Computed values

We ran HISS+SOC on AsS<sub>4</sub>Sc (space group I-4) and found that its calculated minimum direct energy gap is 2.926 eV and its harmonic average of the effective mass of holes over crystal directions is 1.698 mₑ. When K3AuSn4 (space group Pmmn) is calculated with M06-SX, the calculated minimum direct energy gap is 1.105 eV. We ran HSE06 on Ba2SrV2O8 (space group R-3m) and found that its calculated minimum direct energy gap is 5.636 eV and its harmonic average of the effective mass of holes over crystal directions is 2.452 mₑ. We ran r2SCAN+rVV10 on Cl<sub>4</sub>GeLi<sub>2</sub> (space group I4/mmm) and found that its calculated minimum direct energy gap is 1.529 eV. We ran CAM-B3LYP on CdHgS<sub>4</sub>Zn<sub>2</sub> (space group Pm) (in the CdHgZn<sub>2</sub>Se<sub>4</sub> lattice) and found that its calculated minimum direct energy gap is 4.185 eV. We ran LDA on zinc metagermanate ilmenite and found that its calculated minimum direct energy gap is 2.593 eV. We ran r²SCAN on Hf<sub>7</sub>O<sub>16</sub>Pb<sub>2</sub> (space group R-3) (sheared by +3.6% between the [1-100] and [0001] axes) and found that its calculated minimum direct energy gap is 4.086 eV. We ran LDA on C<sub>20</sub>H<sub>12</sub>F<sub>2</sub>N<sub>4</sub>O<sub>4</sub> (space group C2/c) and found that its calculated minimum direct energy gap is 1.405 eV.